DD-PBE0 on HSE06 geometries run on GaN, interstitial Mo, charge +2, spin 1, about Cs symmetry, nucleus: Ga with 4 N at 1.93 to 1.96 Å, 3.88 Å from the atom with the most spin finished: ⁶⁹Ga quadrupole coupling constant = 5.21 MHz, Voronoi atomic spin population ρ = 0.014 electrons